Simulation summary

compound  case  theory  remark  result
4-layer stack of H-MoTe2 in AbA CaC AcA CaC stacking  stacking order: bottom → top, anions: uppercase  rev-vdW-DF2  not checked against measurements  theoretical band gap Eg 0.8 eV
t-phase (P42/nmc) HfO2 with La and Si dopants on 6.25% and 3.12% of the cation sites and compensating vacancies on 1.56% of the O sublattice  σ = 0, single SQS configuration, Hf29La2SiO63  DFT-r2SCAN  not checked against measurements; the tetragonal cell is distorted, and is tetragonal only on average  theoretical band gap Eg (counting any defect levels) 4.9 eV
tetragonal P42/nmc HfO2  lattice-matched to the polar phase's (011) plane under +2% biaxial strain, in its own preferred orientation by energy  DFT-r2SCAN  not checked against measurements; the tetragonal cell is distorted, and is tetragonal only on average  theoretical band gap Eg 4.8 eV
5-layer stack of BN in Ab Bc Cb Bc Cb stacking  stacking order: bottom → top, anions: uppercase  r2SCAN+rVV10  not checked against measurements  theoretical band gap Eg 4.7 eV